formula; symmetry; case; method; remark; electron band mass [m0]
PbZnSSe; R3m; on the lattice of CdZnSSe; GLLB-SC; -; 0.42
In2GaAlO6; R3; +1.2% biaxial strain in the (0001) plane; DFT-PBEsol; -; 0.21
ordered Cd₀.₂₅Mg₀.₂₅Zn₀.₅Se; P4̄2m, #111; -; PBE+D3(BJ); -; 0.11
GeSc₂Se₂Te₂; I4̄m2, #119; +1.5% uniaxial strain parallel to [100]; DFT-r2SCAN; -; 0.40
ordered Sc₀.₅In₀.₅N; P4/mmm, #123; -; DFT-r2SCAN; -; 0.13
Sb₆C₅O₅; Cm, #8; -; DFT-PBEsol; doubtful: the gap is so narrow that the bands may be inverted; 0.40
SnPtS₄; P3m1, #156; +1.6% isotropic strain within the (0001) plane; r2SCAN+D3(BJ); -; 0.54
ordered GeS₀.₅Te₀.₅; Pm, #6; -; DFT-r2SCAN; -; 0.23
β-Y₂Si₂O₇; C2/m, #12; +1.12% [010]/[100] shear strain; DFT-PBE; -; 0.52
ordered AlSe₀.₇₅S₀.₂₅; P3m1, #156; under biaxial strain of +3% in the (0001) plane, other dimensions fixed; PBE+D3(BJ); -; 0.67
ordered AgInI₀.₅Cl₀.₅Br; P4mm, #99; -; DFT-PBEsol; -; 0.48
KLaMg2O4; P4/mmm; -; DFT-PBEsol; -; 0.33
CdSn₅O₆; Cmm2, #35; -; DFT-r2SCAN; doubtful: the gap is so narrow that the bands may be inverted; 0.61
ordered NaTa₀.₅Nb₀.₅O₃; R3, #146; +1% isotropic strain within the (0001) plane; DFT-r2SCAN; -; 0.73
LaYSc₂O₆; P4/mmm, #123; -; DFT-PBE; -; 0.62
Ca2AuN; Fm-3m; -; WC; doubtful: the gap is so narrow that the bands may be inverted; 0.15
ordered Sn₀.₇₅Si₀.₂₅O₂; C2/m, #12; -; DFT-r2SCAN; -; 0.25
AgAuS; Cmcm, #63; under biaxial strain of +1.5% in the (001) plane, other dimensions fixed; DFT-PBEsol; -; 0.11
TiSn₃O₈; Immm, #71; -; DFT-PBE; -; 0.32
tetragonal LaVO4; I41/amd; +3% biaxial strain in the (100) plane, other dimensions held; DFT (LDA); -; 1.08
CsCdClI₂; Pmmm, #47; -0.5% isotropic strain within the (010) plane; DFT (LDA); doubtful; 0.23
ordered GeS₀.₂₅Se₀.₅Te₀.₂₅; Pm, #6; -2% uniaxial strain parallel to [010]; rev-vdW-DF2; doubtful; 0.25
ordered In₀.₅Al₀.₅N; P3m1, #156; +1% isotropic strain within the (0001) plane; r2SCAN+D3(BJ); -; 0.17
Al2GaP2As; P3m1; +1.5% biaxial strain in the (10-10) plane; DFT-PBE; -; 0.37